Calculated properties

According to DFT-r2SCAN, Bi<sub>2</sub>Ba<sub>3</sub>O<sub>7</sub> (0 0 1) (I4/mmm, #139) (outermost layer O, subsurface Ba) has an outward shift δz of outer O atoms with respect to mid-slab of -0.04 angstrom.